Calculated properties

formula & space group & case & method & remark & log10 of the solubility in C atoms per host atom (100 °C) & log10 of the solubility in C atoms per host atom (400 °C) & log10 of the solubility in C atoms per host atom (800 °C) \\
\hline
hexagonal osmium (Os) & P6$_{3}$/mmc & C bound to a monovacancy, exposed to CH$_{4}$ and H$_{2}$ at 1 bar each, equilibrium vacancy population, compound formation suppressed & PBEsol on rescaled r2SCAN geometries & not checked against measurements & -71.0 & -36.6 & -20.5 \\
orthorhombic titanium disilicide (TiSi$_{2}$) & Cmcm & interstitial C (C$_{i}$), in 1 bar CH$_{4}$ + 1 bar H$_{2}$, provided no compound precipitates & r2SCAN+rVV10 on rescaled r2SCAN geometries & not checked against measurements & -39.9 & -20.1 & -10.6 \\